We ran r²SCAN on monoclinic NaAgIn2S2Te2 (C2, No. 5) and found that its mean distance between the indium site and the 2 closest atoms is 2.506 angstrom.